{"formula": "amorphous SiO2 with 4.1 OH/nm²", "case": "reaction O-H* + GaMe3 → O-GaMe2* + CH4 (GaMe3 = trimethylgallium), surface cell area 1.45 nm², p = 10 Pa", "xc": "transition-state theory on ωB97M-V//r2SCAN+rVV10", "remark": "r2SCAN+rVV10 missed its lab check on sticking probabilities; one patch of a glass that a learned potential made; the slab has a lower form", "Arrhenius activation energy of the reaction from the adsorbed state (250 °C) [eV]": 0.46, "log10 of the rate constant of the reaction from the adsorbed state in s⁻¹ (250 °C)": 8.2, "log10 of the reverse rate constant in s⁻¹ (250 °C)": -3.0, "log10 of the reaction probability per collision (250 °C)": -3.1}
{"formula": "amorphous Si3N4 with surface densities of 4.3 NH2 and 4.3 NH per nm²", "case": "reaction [C6H4N3]* + Mo(CO)6 → [C6H4N3]Mo(CO)5* + CO at a full inhibitor layer of benzotriazole (bound by benzotriazole + NH2* → C6H4N3* + NH3; 3.4 per nm²), less one molecule per cell,, surface cell area 1.16 nm², p = 10 Pa", "xc": "transition-state theory on ωB97M-V//r2SCAN+rVV10", "remark": "not checked against measurements; an unconfirmed saddle; its edge-sharing tetrahedra may be unusually reactive; one patch of a glass that a learned potential made; the slab has a lower form; with estimated vibrations", "Arrhenius activation energy of the reaction from the adsorbed state (250 °C) [eV]": 1.25, "log10 of the rate constant of the reaction from the adsorbed state in s⁻¹ (250 °C)": 0.8, "log10 of the reverse rate constant in s⁻¹ (250 °C)": 9.4, "log10 of the reaction probability per collision (250 °C)": -9.2}
{"formula": "bare Ru(0001) surface", "case": "reaction RuCp2 → C10H9Ru* + H* (by C-H scission; RuCp2 = bis(cyclopentadienyl)ruthenium), surface cell area 1.01 nm², p = 10 Pa", "xc": "transition-state theory on rev-vdW-DF2//r2SCAN+rVV10", "remark": "this method missed its lab check on sticking probabilities; a higher saddle may lie on the way; crowded by its periodic images; the adsorbed molecule has a nearly broken bond", "Arrhenius activation energy of the reaction from the adsorbed state (250 °C) [eV]": 0.50, "log10 of the rate constant of the reaction from the adsorbed state in s⁻¹ (250 °C)": 7.7}
{"formula": "amorphous HfO2 with 6.7 OH/nm²", "case": "reaction O-H* + Hf(OtBu)4 → O-Hf(OtBu)3* + tBuOH (Hf(OtBu)4 = tetrakis(tert-butoxo)hafnium) at a full inhibitor layer of acetic acid (bound by AcOH + OH* → C2H3O2* + H2O; 6.7 per nm²), less one molecule per cell,, surface cell area 1.19 nm², p = 10 Pa", "xc": "transition-state theory on ωB97M-V//r2SCAN+rVV10", "remark": "not checked against measurements; a higher saddle may lie on the way; a surface atom is drawn up, over an unknown barrier; an unconfirmed saddle; crowded by its periodic images; one patch of a glass that a learned potential made; with estimated vibrations", "Arrhenius activation energy of the reaction from the adsorbed state (250 °C) [eV]": 1.18, "log10 of the rate constant of the reaction from the adsorbed state in s⁻¹ (250 °C)": 1.7}